{"formula": "Mg/Mo co-doped tetragonal HfO₂ (P42/nmc) with 3.12% Mg and 3.12% Mo on the cation sites", "case": "fully relaxed Hf₃₀MgMoO₆₄ supercell, one special quasi-random structure", "xc": "HSE06", "remark": "not checked against measurements; the tetragonal cell is distorted, and is tetragonal only on average", "shortest lattice parameter of the pseudocubic cell [angstrom]": 5.063, "intermediate pseudocubic lattice constant [angstrom]": 5.068, "longest edge of the pseudocubic cell [angstrom]": 5.198}
{"formula": "polar o-Hf₀.₅Zr₀.₅O₂ with 6.25% of the cations replaced by Al and 1.56% of the O sites left vacant as compensation", "case": "coherent with the (001) plane of the polar phase at +1% biaxial strain, in its own most stable orientation, one SQS supercell (Hf₁₅Zr₁₅Al₂O₆₃)", "xc": "PBEsol", "remark": "not checked against measurements", "shortest lattice parameter of the pseudocubic cell [angstrom]": 4.990, "intermediate pseudocubic lattice constant [angstrom]": 5.065, "longest edge of the pseudocubic cell [angstrom]": 5.283}
{"formula": "scandium and tungsten co-doped ZrO₂, antipolar orthorhombic phase (Pbca), at 12.5% and 6.25% of cation sites, respectively", "case": "fully relaxed Zr₂₆Sc₄W₂O₆₄ supercell, one special quasi-random structure", "xc": "r²SCAN", "remark": "not checked against measurements", "shortest lattice parameter of the pseudocubic cell [angstrom]": 5.027, "intermediate pseudocubic lattice constant [angstrom]": 5.081, "longest edge of the pseudocubic cell [angstrom]": 5.249}
{"formula": "zinc and tungsten co-doped Hf₀.₅Zr₀.₅O₂, antipolar orthorhombic phase (Pbca), at 3.12% and 3.12% of cation sites, respectively", "case": "fully relaxed Hf₁₅Zr₁₅ZnWO₆₄ supercell, one special quasi-random structure", "xc": "LDA", "remark": "not checked against measurements", "shortest lattice parameter of the pseudocubic cell [angstrom]": 4.960, "intermediate pseudocubic lattice constant [angstrom]": 5.011, "longest edge of the pseudocubic cell [angstrom]": 5.182}
{"formula": "P42/nmc tetragonal ZrO₂, Sc on 12.5% of cation sites, compensating O vacancies on 3.12% of O sites", "case": "coherent with the (111) plane of the polar phase at +2% biaxial strain, in its own most stable orientation, one SQS supercell (Zr₂₈Sc₄O₆₂)", "xc": "r2SCAN+rVV10", "remark": "not checked against measurements; the tetragonal cell is distorted, and is tetragonal only on average", "shortest lattice parameter of the pseudocubic cell [angstrom]": 5.105, "intermediate pseudocubic lattice constant [angstrom]": 5.126, "longest edge of the pseudocubic cell [angstrom]": 5.204}
{"formula": "Y-substituted Pbca HfO₂ (antipolar orthorhombic), Y/(all cations) = 6.25%, compensating O vacancy site fraction = 1.56%", "case": "coherent with the (001) plane of the polar phase at -2% biaxial strain, in its own most stable orientation, one SQS supercell (Hf₃₀Y₂O₆₃)", "xc": "LDA", "remark": "not checked against measurements", "shortest lattice parameter of the pseudocubic cell [angstrom]": 4.893, "intermediate pseudocubic lattice constant [angstrom]": 5.090, "longest edge of the pseudocubic cell [angstrom]": 5.204}
{"formula": "P42/nmc tetragonal HfO₂, Sc on 12.5% of cation sites, compensating O vacancies on 3.12% of O sites", "case": "coherent with the (001) plane of the polar phase at 0% biaxial strain, in its own most stable orientation, one SQS supercell (Hf₂₈Sc₄O₆₂)", "xc": "r²SCAN", "remark": "not checked against measurements; the tetragonal cell is distorted, and is tetragonal only on average", "shortest lattice parameter of the pseudocubic cell [angstrom]": 5.041, "intermediate pseudocubic lattice constant [angstrom]": 5.073, "longest edge of the pseudocubic cell [angstrom]": 5.220}
{"formula": "strontium and molybdenum co-doped HfO₂, antipolar orthorhombic phase (Pbca), at 6.25% and 6.25% of cation sites, respectively", "case": "fully relaxed Hf₂₈Sr₂Mo₂O₆₄ supercell, one special quasi-random structure", "xc": "r²SCAN", "remark": "not checked against measurements", "shortest lattice parameter of the pseudocubic cell [angstrom]": 5.038, "intermediate pseudocubic lattice constant [angstrom]": 5.096, "longest edge of the pseudocubic cell [angstrom]": 5.241}
{"formula": "monoclinic Hf₀.₅Zr₀.₅O₂, space group P21/c, with Ba on 6.25% and Nb on 12.5% of cation sites", "case": "fully relaxed Hf₁₃Zr₁₃Nb₄Ba₂O₆₄ supercell, one special quasi-random structure", "xc": "r2SCAN+rVV10", "remark": "not checked against measurements; the monoclinic phase is strongly distorted", "shortest lattice parameter of the pseudocubic cell [angstrom]": 5.151, "intermediate pseudocubic lattice constant [angstrom]": 5.194, "longest edge of the pseudocubic cell [angstrom]": 5.423}
{"formula": "Eu-substituted Pbca Hf₀.₅Zr₀.₅O₂ (antipolar orthorhombic), Eu/(all cations) = 12.5%, compensating O vacancy site fraction = 3.12%", "case": "fully relaxed Hf₁₄Zr₁₄Eu₄O₆₂ supercell, one special quasi-random structure", "xc": "r²SCAN", "remark": "not checked against measurements", "shortest lattice parameter of the pseudocubic cell [angstrom]": 5.089, "intermediate pseudocubic lattice constant [angstrom]": 5.153, "longest edge of the pseudocubic cell [angstrom]": 5.283}
{"formula": "polar o-HfO₂ with 12.5% of the cations replaced by La and 3.12% of the O sites left vacant as compensation", "case": "coherent with the (111) plane of the polar phase at +2% biaxial strain, in its own most stable orientation, one SQS supercell (Hf₂₈La₄O₆₂)", "xc": "PBEsol", "remark": "not checked against measurements; the best-oriented polar phase is strongly distorted", "shortest lattice parameter of the pseudocubic cell [angstrom]": 5.169, "intermediate pseudocubic lattice constant [angstrom]": 5.171, "longest edge of the pseudocubic cell [angstrom]": 5.266}
{"formula": "non-polar orthorhombic (Pbcn) Hf0.5Zr0.5O2 with Ti on 12.5% of the cation sites", "case": "clamped to the polar phase's (001) plane at -2% biaxial strain, in its own lowest orientation, one quasi-random Hf14Zr14Ti4O64 cell", "xc": "r2SCAN+rVV10", "remark": "not checked against measurements", "shortest lattice parameter of the pseudocubic cell [angstrom]": 4.896, "intermediate pseudocubic lattice constant [angstrom]": 5.131, "longest edge of the pseudocubic cell [angstrom]": 5.656}